Calculated properties

At the PW6B95-D3(BJ)//ωB97X-D3(BJ) level, the gas-phase reaction Rh(hfac)(CO)$_{2}$ + HCl → RhH(hfac)Cl(CO)$_{2}$ (hfac: hexafluoroacetylacetonate) (remark: the same calculation in ωB97M-V missed its lab check on activation energies) shows a singlet TS enthalpy relative to isolated reactants (T = 298 K) of 95.7 kJ mol⁻¹.
According to r2SCAN, a Zn atom (bonded to 4 O; 3.76 Å from the defect) at an O vacancy (charge +2; the missing O was bonded to 2 Ga and 1 Zn; nearest metals Ga at 2.0 Å, Zn at 2.2 Å, Ga at 2.2 Å, Ga at 2.9 Å and Ga at 2.9 Å) in amorphous InGaZnO_x (In/Ga/Zn molar ratio 1/3/2) (remark: not checked against measurements; a learned potential made the glass; without the cell's charged background, about 0.2 eV higher per unit of positive charge; with the core hole its sign may differ) has an initial-state Zn 1s binding energy relative to the average for zinc in the defect-free film of 0.49 eV and an initial-state zinc 1s core-electron binding energy minus that of the same atom without the defect of 0.23 eV.
At the rev-vdW-DF2//r2SCAN+rVV10 level, the reaction F(g) → F(surface) on F-covered cubic TaN(100) at a coverage of 2.6 F atoms/nm², starting from the clean surface (0.77 nm² supercell) (remark: not checked against measurements; the starting surface has a lower form) shows a ΔE$_{r}$ averaged over coverage from 0 to this value of -5.76 eV.
At the HSE06 level, Mo on Si's site in 4H-SiC (P63mc) (4H polytype, charge +1, spin 1/2, on the quasi-cubic site of Si, about Cs symmetry, nucleus: Si with 4 C at 1.88 to 1.90 Å, 3.18 Å from the atom with the most spin, mean of 6 alike) shows a site spin magnetisation (Voronoi-cell integration) of 0.015 electrons, a spin-up minus spin-down s occupation in the atom's PAW sphere of 0.004 electrons and a site-projected net spin of p character (PAW sphere) of 0.007 electrons.
At the r2SCAN+rVV10 level, a parallel MgCl$_{2}$ on HfS$_{2}$ bilayer at the 50% point between AbC AbC and AbC BcA stacking (site letters run upward, cations lowercase and anions uppercase, layers constrained to equal in-plane lattice constants) (remark: not checked against measurements) shows an interlayer sliding energy measured from the AbC AbC registry of 13.88 meV per unit cell, a vertical separation between the closest atomic planes of neighboring layers of 3.218 Å and a change in electrostatic potential from the bottom vacuum to the top vacuum of 77.0 mV.
According to rev-vdW-DF2, the reaction RuO(dmpd)* → RuO* + dmpd* on Ru(0001) (dmpd: 2,4-dimethylpentadienyl) (remark: this method missed its lab check; close to its periodic image, so may depend on the cell's size; the barrier may be far too high, as the path may not begin at the reactant's lowest pose; the saddle is mainly another motion than the bond's breaking) has an activation energy (E$_{a}$) relative to the adsorbed reactant state of 0.84 eV.
At the HSE06 level, a N-on-O substitution paired with a N-on-O substitution in theta-aluminum oxide (C2/m) (charge +1, spin 1/2, on the O site with 3 Al at a mean 1.79 Å and the O site with 3 Al at a mean 1.79 Å, about C2h symmetry, nucleus: O with 3 Al at 1.76 to 1.88 Å, 2.96 Å from the atom with the most spin, mean of 4 alike) (remark: this charge is never the stable one) shows a ¹⁷O HFC principal value A$_{ii}$ (lowest in magnitude) of 0.60 MHz, an intermediate-magnitude principal value of the ¹⁷O hyperfine tensor of 0.71 MHz, an oxygen-17 hyperfine interaction tensor eigenvalue farthest from zero of -3.21 MHz and a core correction A$_{1c}$ to the ¹⁷O Fermi-contact hyperfine coupling of 0.92 MHz.
According to harmonic transition-state theory on optB88-vdW//rev-vdW-DF2, O$_{2}$_ads → 2 O_ads on Rh(211) (preadsorbed Cp, 1.7 nm⁻²) (supercell area of 1.78 nm²) (remark: the same calculation in rev-vdW-DF2 missed its lab check on clean surfaces' barriers; the search may have missed a lower arrangement of the layer) has a log10 k$_{b}$ (s⁻¹ per site, unit coverages) at 300 °C of -9.7.
According to DD-PBE0 on HSE06 geometries, a vacancy of O next to a vacancy of O in InGaZnO4 (P2/m) (Ga and Zn ordered in rows, charge +1, spin 1/2, on the O site with 3 In and 1 Zn at a mean 2.12 Å and the O site with 3 In and 1 Zn at a mean 2.12 Å, about C2h symmetry, nucleus: O with 1 Zn at 1.98 Å and 3 In at 2.15 to 2.17 Å, 3.91 Å from the atom with the most spin, mean of 4 alike) (remark: this charge is never the stable one; the sign means little, as η is near 1) has a ¹⁷O C$_{Q}$ of 1.06 MHz.
At the HSE06 level, C on Si's site next to interstitial Cr in diamond cubic Si (Fd-3m) (net spin 5 μB at charge +1 and 4 μB at charge 0, in a metastable form at charge +1) (remark: the pair isn't bound at some charges) shows a donor level (+/0) above E$_{v}$ of 0.48 eV and a donor level (+/0) below E$_{c}$ of 0.66 eV.
At the r2SCAN ΔSCF on r2SCAN+rVV10 geometries level, a surface W atom (bonded to 2 O and 10 W, and to N of the adsorbate; 1.1 Å below the adsorbate-free surface's top heavy atom) beside the adsorbed product of the step NH3 → NH2* + H* (NH3 dissociates at a bond to H) on W(110), with half a layer of O in threefold hollows (2×1) (coverage 0.88 per nm²) (remark: its lab check passed, but had no case like this; the product may have lower forms) shows a W 4f7/2 core-level binding energy relative to E$_{F}$ (calibrated against one experimental peak) of 31.83 eV, a W 4f7/2 binding energy shift relative to the substrate peak of 0.44 eV, an initial-state term of ΔE$_{B}$(W 4f7/2) relative to the substrate line of 0.50 eV and a final-state component of the W 4f7/2 CLS (referenced to the substrate line) of -0.06 eV.
At the LAK ΔSCF on r2SCAN geometries level, an O atom (neighbours Ga at 1.81 Å (which has 4 O), Ga at 1.86 Å (5 O), Ga at 2.08 Å (4 O); 2.18 Å from the defect) at an O vacancy (charge 0; the missing O was bonded to 3 Ga; nearest metals Ga at 1.4 Å, Ga at 1.7 Å, Ga at 2.3 Å, Ga at 3.0 Å and Ga at 3.6 Å) in Ga$_{2}$O$_{3}$ in the amorphous state (remark: not checked against measurements; a learned potential made the glass) shows an O 1s XPS binding energy shift vs. the mean over O atoms in the defect-free film of -0.35 eV.
According to r2SCAN on HSE06 geometries, a La-on-Zr substitution paired with a La-on-Zr substitution in HZO (Pc) (polar orthorhombic phase, Hf and Zr in alternate (001) planes, charge -1, spin 1/2, about C1 symmetry, nucleus: O with 2 Hf at 2.08 to 2.13 Å and 2 La at 2.30 to 2.39 Å, 4.59 Å from the atom with the most spin) (remark: this charge is never the stable one; in a test radical the isotropic part was over 25% off the all-electron value) has an isotropic hyperfine interaction with the oxygen-17 nucleus of -6.17 MHz and a uniaxial hyperfine constant b of the oxygen-17 nucleus (A∥ = a + 2b) of -4.51 MHz.
According to PBEsol (partly with r2SCAN force constants) + T-matrix and Boltzmann transport, the N interstitial in zinc oxide (defect charge +1, spin moment 2 μ$_{B}$, concentration 1·10²⁰ cm⁻³, RTA solution at T = 300 K, neglecting scattering by free electrons and holes) (remark: the same calculation in r2SCAN missed its lab check on dopants that give free carriers; the defect's scattering is probably a little low; leaves out scattering by the defect's spin or reorientation; from a small supercell, whose images affect the defect strongly) has a phonon frequency f_50 at 50% of the accumulated κ$_{ph}$ of 1.8 THz and a MFP at the 50% point of the phonon thermal conductivity accumulation function of 150 nm.
At the LAK on r2SCAN geometries level, an H atom (of a hydroxyl; nearest O at 0.977 and 1.97 Å; its O has Zn at 2.01 Å (which has 4 O), In at 2.24 Å (4 O)) at interstitial H (charge -1; as a hydroxyl; nearest metals Zn at 2.5 Å, In at 2.7 Å, Zn at 2.7 Å, Zn at 2.8 Å and In at 3.1 Å) in amorphous InGaZnO_x (In/Ga/Zn molar ratio 2/1/3) (remark: such values missed their lab check, which had only other elements; a learned potential made the glass; metals trap two of the electrons, and in HSE06 such forms are almost never as stable as charge +1; includes a lasting rearrangement of the glass) shows a C_Q(²H) of 0.260 MHz and a η$_{Q}$ of 0.02.
According to RPBE, a single Co adatom on Cu(110) under 1.5% of biaxial compression (remark: the same calculation in r2SCAN+rVV10 missed its lab check on metal adatoms) has an atomic adsorption energy with respect to the isolated atom (negative means binding) of -2.978 eV.
According to HSE06 on r2SCAN geometries, a Ga atom (bonded to 4 O at 1.82 to 1.92 Å) in a-GaZnO (Ga:Zn = 1:5) (pristine, quenched model 5) (remark: such values missed their lab check; a learned potential made the glass) has a quadrupole interaction constant C_Q of the ⁷¹Ga nucleus of -22.4 MHz.
At the HSE06 on r2SCAN geometries level, a Zn atom (neighbours O at 1.97, 1.97 and 1.97 Å; H at 1.73 Å; nearest metal In at 3.00 Å; 1.73 Å from the defect) at an O vacancy with two H 4.3 Å away (charge 0; as two H on metals; the missing O was bonded to 4 In; the metals nearest to the vacant site are In at 2.2 Å, In at 2.7 Å, In at 2.7 Å, In at 2.9 Å and Zn at 3.0 Å) in a-InZnO (In:Zn = 1:2) (remark: such values missed their lab check; a learned potential made the glass; includes a lasting rearrangement of the glass) shows a zinc-67 quadrupolar coupling C_Q of 16.8 MHz and a η$_{Q}$ of 0.65.
At the PBEsol on r2SCAN geometries level, an extra Sn atom in organosilicate glass (SiCOH) with one methyl group to each Si (charge +2, Fermi level at mid-gap, mean over cells' lowest sites) (remark: not checked against measurements; the glass is a bond-switching model) shows an insertion energy relative to bulk Sn of 4.03 eV and a solution energy with a gas-phase Sn atom as reference of 0.46 eV.
At the r2SCAN+rVV10//rev-vdW-DF2 level, the reaction Si2H6* → 2 SiH3* on Co/Si-terminated CoSi(100) precovered with 1.3 iPr-amd per nm² (1.56 nm² cell, iPr-amd: N,N'-diisopropylacetamidinate) (remark: the same calculation in rev-vdW-DF2 missed its lab check on clean surfaces' barriers; the barrier may be too high, as the path starts above the reactants' lowest state; the slab's lower magnetic state isn't used) shows a reverse activation energy relative to the separately adsorbed products of 1.97 eV and an energy of the activated complex relative to the reactant in the gas phase of -1.33 eV.
At the r2SCAN+rVV10 level, In 6-mer on clean Ge(100) reconstructed p(2×2) with buckled dimers (non-reacted adsorption configuration) (remark: this method missed its lab check; the flat form isn't level) shows an energy of the heaped or upright form relative to the flat-lying form of 0.68 eV.
According to HSE06 on r2SCAN geometries, an H atom (neighbours In at 1.68 Å (which has 4 O), Ga at 2.13 Å (3 O); nearest O at 2.42 and 2.48 Å) at an O vacancy holding one H (charge -1; as H on metal; the missing O was bonded to 1 In and 2 Ga; nearest metals Ga at 1.4 Å, Ga at 1.6 Å, In at 2.4 Å, Ga at 2.9 Å and Ga at 3.4 Å) in a-InGaO (In:Ga = 1:5) (remark: such values missed their lab check, which had only other elements; a learned potential made the glass; metals trap two of the electrons, and in HSE06 such forms are almost never as stable as charge +1) has a C_Q(²H) of 0.074 MHz and a η$_{Q}$ of 0.19.
According to r2SCAN-D4/SMD//B3LYP-D4, the aqueous cleavage of the Si-Si bond of SiH2(SiH3)-SiH3 (a cluster model of silicon) by water (6 further explicit waters, in pure water, direct path with no adduct) (remark: this method missed its lab check; the change with temperature is unreliable) has a log10 k (Eyring, per bond, k in s⁻¹, 80 °C, pure water) of -5.4 and a log10 k (Eyring, per bond, k in s⁻¹, 160 °C, pure water) of -3.5.
At the HSE06 (partly with r2SCAN force constants) + T-matrix and Boltzmann transport level, the Na interstitial in indium phosphide (charge +1, defect conc. 1E20 cm-3, w/o free-carrier scattering) (remark: the same calculation in r2SCAN missed its lab check on dopants that give free carriers; the defect's scattering is probably a little low) shows a phonon thermal conductivity at 300 K with mean free paths limited to 20 nm by boundary scattering of 3.78 W m-1 K-1, a phonon thermal conductivity at 300 K with mean free paths limited to 100 nm by boundary scattering of 8.95 W m-1 K-1 and a phonon thermal conductivity at 300 K with mean free paths limited to 1000 nm by boundary scattering of 21.2 W m-1 K-1.
According to r2SCAN ΔSCF on HSE06 geometries, a Si atom (bonded to 1 F at 1.61 Å, 2 O at 1.63 Å and 1 Si at 2.32 Å; bonded to the added F; 1.3 Å into the amorphous SiO2 from the interface) at a Si dangling bond (backed by two O and one Si) with added F (charge 0; 1.6 Å into the amorphous SiO2 from the interface) in a stack of SiO$_{2}$-covered Si(111) (remark: atoms' shifts narrowly missed their lab check; one small model of the interface; the frozen core made Si's shifts 12% too large in test molecules) has a Si 2p chemical shift relative to the same atom in the absence of the defect of 0.99 eV.
According to harmonic transition-state theory on optB88-vdW//rev-vdW-DF2, CH$_{3}$CCH* → CH$_{3}$CC* + H* over the clean Al-terminated D023-ZrAl$_{3}$(110) surface (remark: the same calculation in rev-vdW-DF2 missed its lab check on barriers) has a decadic logarithm of the forward rate coefficient in s⁻¹ at 200 °C of -3.6, a decadic logarithm of the forward rate coefficient in s⁻¹ at 300 °C of -0.6, a decadic logarithm of the forward rate coefficient in s⁻¹ at 400 °C of 1.5, a log10 k$_{b}$ (s⁻¹ per site, unit coverages) at 300 °C of 4.5 and a log10 of the reaction probability per incident gas molecule at 300 °C of 0.0.
At the harmonic transition-state theory on r2SCAN+rVV10//rev-vdW-DF2 level, the reaction SiH2I2* → SiH2I* + I* on Ni-terminated δ-Ni2Si(100) (axes b < a < c) precovered with 5.7 I per nm² (supercell area of 1.05 nm²) (remark: the same calculation in rev-vdW-DF2 missed its lab check on clean surfaces' barriers; an adsorbed state may be short-lived; a lower path, on which other bonds change too, may exist) shows a decadic logarithm of the forward rate coefficient in s⁻¹ at 200 °C of 5.5, a decadic logarithm of the forward rate coefficient in s⁻¹ at 300 °C of 6.7, a decadic logarithm of the forward rate coefficient in s⁻¹ at 400 °C of 7.6 and a log10 k$_{b}$ (s⁻¹ per site, unit coverages) at 300 °C of 1.9.
According to G0W0@ωB97X-D3(BJ)//ωB97X-D3(BJ), gaseous Cr(CO)4(N2) (name: tetracarbonyl(dinitrogen)chromium) (remark: not checked against measurements) has a vertical ionization energy from occupied level 13 (counted from the HOMO, degenerate levels as one) of 34.1 eV, a vertical ionization energy from occupied level 14 (counted from the HOMO, degenerate levels as one) of 34.7 eV and a vertical ionization energy from occupied level 15 (counted from the HOMO, degenerate levels as one) of 35.2 eV.
According to RPBE//rev-vdW-DF2, SiH$_{2}$Cl adsorbate on RhSi(011) in the MnP structure type (axis setting b < a < c), Si-terminated and precovered with 12.6 Si atoms per nm² (supercell area of 1.58 nm²) (remark: the same calculation in rev-vdW-DF2 missed its lab check on clean surfaces; an adsorbed state may be short-lived; the search may have missed a lower arrangement of the layer) has a shift in adsorption energy vs. the clean surface (positive if weaker) of 0.39 eV.
According to G0W0@ωB97X-D3(BJ)//ωB97X-D3(BJ), gaseous Mo(NH2)4 (name: tetraamidomolybdenum) (remark: not checked against measurements) has a vertical ionization energy from occupied level 1 (counted from the HOMO, degenerate levels as one) of 5.9 eV, a vertical ionization energy from occupied level 2 (counted from the HOMO, degenerate levels as one) of 9.0 eV, a vertical ionization energy from occupied level 3 (counted from the HOMO, degenerate levels as one) of 9.5 eV, a vertical ionization energy from occupied level 4 (counted from the HOMO, degenerate levels as one) of 10.7 eV, a vertical ionization energy from occupied level 5 (counted from the HOMO, degenerate levels as one) of 12.8 eV and a vertical ionization energy from occupied level 6 (counted from the HOMO, degenerate levels as one) of 13.0 eV.
According to HSE06 on r2SCAN geometries, the O atom (of those within 4 Å) whose 1s level changes most at interstitial H (charge -1) in amorphous InGaZnO_x (In/Ga/Zn molar ratio 2/3/1) (remark: such values missed their lab check; a learned potential made the glass; some sites aren't minima in HSE06; some sites include a lasting rearrangement of the glass; most sites probably have a lower form) has a ¹⁷O NMR quadrupolar coupling magnitude abs(C_Q), averaged over the 11 sites with 1 O–In and 2 O–Ga bonds each of 5.24 MHz and a site-averaged ¹⁷O quadrupolar coupling magnitude abs(C_Q) over 3 sites bonded to 1 In, 1 Ga and 1 Zn of 5.44 MHz.
At the optB88-vdW//rev-vdW-DF2 level, SiHCl$_{3}$* dissociation to SiCl$_{3}$* and H* on NiSi(010) with mixed Ni/Si termination (indexed with b < a < c) (remark: the same calculation in rev-vdW-DF2 missed its lab check; the top lies below the separated reactants or products) shows an activation energy (E$_{a}$) relative to the adsorbed reactant state of -0.01 eV and an energy of the activated complex relative to the reactant in the gas phase of -0.99 eV.